Simulation summary

| Crystal | Symmetry | Case | Method | Result | lab value |
|---|---|---|---|---|---|
| Ge4SSe3 | Pm | - | LDA | hole mass (harmonic mean over directions) 0.513 m_e | - |
| cubic BaCl2 | Fm-3m | - | GGA-PBE | lowest optical phonon at the zone centre (negative if imaginary) 114.8 cm⁻¹; mean electronic relative permittivity 2.891; long-wavelength refractive index (mean over directions) 1.700; birefringence (extraordinary less ordinary index) 0.000 | BaCl2 (α, Pnma): refractive index = 1.736 |
| Mg2CdZn5O8 | No. 8 | (001) plane strained biaxially by -1% | r²SCAN | hole mass (harmonic mean over directions) 0.885 m_e; energy relative to the unstrained cell 1.338 meV/atom; mean in-plane stress, positive in tension -1.669 GPa | - |
| Mg2CdZnO4 | No. 156 | P3m1 ordered phase, 30% dissimilar pairs | HSE | calculated band gap 2.20 eV | - |
| PbMnF4 | No. 88 | - | PBE+U | lattice constant a 5.698 Å; lattice constant c 11.80 Å | - |
| orthorhombic perovskite barium metatitanate | - | uniaxially strained by +2% along [010] | GW (G0W0 from PBE) | calculated smallest direct gap 4.834 eV | unstrained BaTiO3 (tetragonal, P4mm): smallest direct gap = 3.05 eV (single crystal, 298 K, from k^2 extrapolation, optical absorption edge) |
| Ga6Al2PAs7 | No. 156 | - | GGA-PBE | calculated smallest direct gap 0.666 eV | - |
| YSi2NbO8 | No. 119 | - | HSE | calculated smallest direct gap 4.250 eV | - |
| Sn3GeO8 | No. 71 | ε = +1.5% along [010], all other strain components zero | GGA-PBE | mean distance to the nearest neighbour 2.005 Å; shortest distance from Sn to its first shell of neighbours 2.064 Å; longest distance from Sn to its first shell of neighbours 2.113 Å | - |
| Ag5PS4I2 | No. 38 | (001) plane strained biaxially by +2% | HSE06@PBE | calculated band gap 1.92 eV | - |
| Zr3Si3N8 | P-6 | - | GGA-PBE | lattice constant a 8.399 Å; lattice constant c 3.173 Å; density 4.026 g/cm³; mean distance to the nearest neighbour 1.845 Å | - |
| MgZnO2 | No. 166 | - | PET-OMat-S (machine-learned potential) | shear modulus (Hill average) 73.74 GPa; Young's modulus (Hill average) 190.6 GPa; energy relative to the I-42d structure 29.83 meV/atom | - |